Calculated properties

| Formula | Case | Theory | Remark | Result |
|---|---|---|---|---|
| H interstitial in 1:1:2 (In:Ga:Zn) amorphous In-Ga-Zn oxide | mean over samples | HSE06 (relaxed in HSE06) + transition-state theory with r2SCAN prefactors | a learned potential made the glass; the activation energy is too high, to judge by measurements | log10 of the defect's diffusivity in cm²/s (charge +1, at 100 °C) -17.3; log10 of the defect's diffusivity in cm²/s (charge +1, at 200 °C) -14.0 |
| interstitial H in amorphous In-Ti oxide (In:Ti = 5:1) | mean over samples | HISS + transition-state theory with r2SCAN prefactors | a learned potential made the glass; the activation energy is too high, to judge by measurements on In-Ga-Zn oxides | log10 of the defect's diffusivity in cm²/s (at 100 °C, Fermi level at the conduction band minimum, with trapping at charge -1) -19.6; log10 of the defect's diffusivity in cm²/s (at 200 °C, Fermi level at the conduction band minimum, with trapping at charge -1) -15.6; log10 of the defect's diffusivity in cm²/s (at 300 °C, Fermi level at the conduction band minimum, with trapping at charge -1) -13.0; log10 of the defect's diffusivity in cm²/s (at 400 °C, Fermi level at the conduction band minimum, with trapping at charge -1) -11.2 |
| amorphous indium gallium oxide (In:Ga = 1:2 in atomic ratio) with interstitial hydrogen | 180-atom sample no. 2 | HISS + transition-state theory with r2SCAN prefactors | a learned potential made the glass; the activation energy is too high, to judge by measurements | log10 of the defect's diffusivity in cm²/s (charge +1, at 100 °C) -17.1; log10 of the defect's diffusivity in cm²/s (charge +1, at 200 °C) -13.7; log10 of the defect's diffusivity in cm²/s (charge +1, at 300 °C) -11.6; log10 of the defect's diffusivity in cm²/s (charge +1, at 400 °C) -10.1 |
| H at an interstitial site of a-InGaSnZnO (In:Ga:Sn:Zn = 2:1:1:2) | 145-atom sample no. 3 | DD-PBE0 + transition-state theory with r2SCAN prefactors | a learned potential made the glass; the activation energy is too high, to judge by measurements on In-Ga-Zn oxides | log10 of the defect's diffusivity in cm²/s (at 100 °C, Fermi level at the conduction band minimum, with trapping at charge -1) -15.0; log10 of the defect's diffusivity in cm²/s (at 200 °C, Fermi level at the conduction band minimum, with trapping at charge -1) -12.1; log10 of the defect's diffusivity in cm²/s (at 300 °C, Fermi level at the conduction band minimum, with trapping at charge -1) -10.3; log10 of the defect's diffusivity in cm²/s (at 400 °C, Fermi level at the conduction band minimum, with trapping at charge -1) -9.0 |
| low-density amorphous InGaZnO4 (5.53 g/cm³) with an O vacancy | 168-atom sample no. 3 | HSE06 + transition-state theory with r2SCAN prefactors | a learned potential made the glass; not checked against measurements; corrected for the glass's own relaxation | log10 of the defect's diffusivity in cm²/s (at 100 °C, Fermi level at the conduction band minimum, with trapping at charge 0) -17.7; log10 of the defect's diffusivity in cm²/s (at 200 °C, Fermi level at the conduction band minimum, with trapping at charge 0) -14.3; log10 of the defect's diffusivity in cm²/s (at 300 °C, Fermi level at the conduction band minimum, with trapping at charge 0) -12.1; log10 of the defect's diffusivity in cm²/s (at 400 °C, Fermi level at the conduction band minimum, with trapping at charge 0) -10.6 |
| H interstitial in 5:1:6 (In:Ga:Zn) amorphous In-Ga-Zn oxide | 162-atom sample no. 3 | HISS + transition-state theory with r2SCAN prefactors | a learned potential made the glass; the activation energy is too high, to judge by measurements | log10 of the defect's diffusivity in cm²/s (charge +1, at 100 °C) -17.2; log10 of the defect's diffusivity in cm²/s (charge +1, at 200 °C) -13.9; log10 of the defect's diffusivity in cm²/s (charge +1, at 300 °C) -11.8 |
| an O vacancy in amorphous In-Zn oxide (In:Zn = 1:1) | 162-atom sample no. 4 | HSE06 (relaxed in HSE06) + transition-state theory with r2SCAN prefactors | a learned potential made the glass; not checked against measurements | log10 of the defect's diffusivity in cm²/s (at 200 °C, Fermi level at the conduction band minimum, with trapping at charge 0) -16.3; log10 of the defect's diffusivity in cm²/s (at 300 °C, Fermi level at the conduction band minimum, with trapping at charge 0) -13.8 |